| crystal | space group | case | theory | remark | E$_{form}$ [eV] |
|---|---|---|---|---|---|
| In$_2$Ga$_6$P$_7$As | Cm, #8 | neutral P vacancy (site 5 of 5), 32-site supercell, all Δμ = 0 relative to the elemental phases | PET-OMAD-S (machine-learned potential) | - | 2.55 |
| Cs$_2$LiCoC$_6$N$_6$ | Fm$\bar{3}$m, #225 | neutral N vacancy, 32-site supercell, all Δμ = 0 relative to the elemental phases | MACE-MPA-0 (machine-learned potential) | - | 4.02 |
| SrAg5Se4 | Immm | neutral Se vacancy (6-fold site), 30-atom cell, from the pure elements | r2SCAN | doubtful: it includes the strain energy of another functional's geometry | 1.63 |
| InGa$_5$N$_5$Sb | P3m1, #156 | neutral Ga vacancy (site 5 of 5), 36-site supercell, all Δμ = 0 relative to the elemental phases | LDA | doubtful: it includes the strain energy of another functional's geometry | 5.84 |
| CaLa$_2$SbN | P4/mmm, #123 | neutral La-on-Ca antisite defect, 40-site supercell, all Δμ = 0 relative to the elemental phases | PBEsol | - | -0.23 |
| ScZrRu2 | Fm-3m | neutral Zr vacancy, 32-atom cell, from the pure elements | r2SCAN | - | 5.92 |
| BaMg4Ge2Si | P4/mmm | neutral Ge interstitial, 32-atom cell, from the pure elements | r2SCAN | - | 1.43 |
| YScAs2O8 | I-4m2 | neutral As vacancy (site 2 of 2), 36-atom cell, from the pure elements | HSE06 | doubtful: it includes the strain energy of another functional's geometry | 9.18 |
| LaSc$_2$BiO$_6$ | Pmm2, #25 | neutral Sc vacancy, 30-site supercell, all Δμ = 0 relative to the elemental phases | r2SCAN | - | 12.49 |
| Pd$_3$AgSe$_6$ | R3, #146 | neutral Ag-on-Pd antisite defect (site 1 of 3), 40-site supercell, all Δμ = 0 relative to the elemental phases | PBEsol | - | 1.08 |
| SrMgPt2Si2 | P-3m1 | neutral Si vacancy, 54-atom cell, from the pure elements | OFR2 | doubtful: it includes the strain energy of another functional's geometry | 1.50 |
| CrNiN$_2$ | I$\bar{4}$2d, #122 | neutral N vacancy, 32-site supercell, all Δμ = 0 relative to the elemental phases | AM05 | doubtful: it includes the strain energy of another functional's geometry | 2.10 |
| LaPd$_6$Te$_2$ | Cm, #8 | neutral Pd-on-Te antisite defect (5-fold site), 36-site supercell, all Δμ = 0 relative to the elemental phases | PET-OMAD-S (machine-learned potential) | - | 2.56 |
| In$_7$GaSe$_8$ | P3m1, #156 | neutral In vacancy (site 7 of 7), 48-site supercell, all Δμ = 0 relative to the elemental phases | LDA | doubtful: it includes the strain energy of another functional's geometry | 2.54 |
| Mg$_3$Y$_3$IrZn$_2$ | P31m, #157 | neutral Zn vacancy, 27-site supercell, all Δμ = 0 relative to the elemental phases | r2SCAN | - | 1.03 |
| BiP | P2/m, #10 | neutral P vacancy, Bi-rich limit, 32-atom supercell | PET-OMat-S (machine-learned potential) | doubtful: it relaxed to a cell whose proportions differ from the given one's by over 8% | 1.30 |
| Ca$_2$Zn$_4$InGa$_3$ | P$\bar{4}$m2, #115 | neutral Zn vacancy (site 1 of 3), 30-site supercell, all Δμ = 0 relative to the elemental phases | LDA | doubtful: it includes the strain energy of another functional's geometry | 1.43 |
| Au4Hf2ZrSn4 | I-42m | neutral Au interstitial, 33-atom cell, from the pure elements | r2SCAN | - | 0.58 |
| SrPtCuAs$_2$ | P4/nmm, #129 | neutral As interstitial, 30-site supercell, all Δμ = 0 relative to the elemental phases | TM | doubtful: it includes the strain energy of another functional's geometry | 1.61 |
| ScHfCo$_4$ | F$\bar{4}$3m, #216 | neutral Co vacancy, 24-site supercell, all Δμ = 0 relative to the elemental phases | PBEsol | doubtful: the cells may be in different spin or electronic states, so their differences needn't come from the stated change | 2.51 |
| In$_7$GaSb$_8$ | Pmm2, #25 | neutral In vacancy (site 1 of 5), 32-site supercell, all Δμ = 0 relative to the elemental phases | r2SCAN+D3(BJ)-ATM | doubtful | 2.68 |
| RuCoAl$_2$ | Pmm2, #25 | neutral interstitial C, 24-site supercell, all Δμ = 0 relative to the elemental phases | HSE06 | doubtful: it includes the strain energy of another functional's geometry | 1.84 |
| KCuH$_2$ | C2/m, #12 | neutral K vacancy, 32-site supercell, all Δμ = 0 relative to the elemental phases | r2SCAN+D3(BJ)-ATM | - | 2.04 |
| MgScNi$_4$ | F$\bar{4}$3m, #216 | neutral Ni vacancy, 24-site supercell, all Δμ = 0 relative to the elemental phases | MS1 | doubtful: it includes the strain energy of another functional's geometry | 2.03 |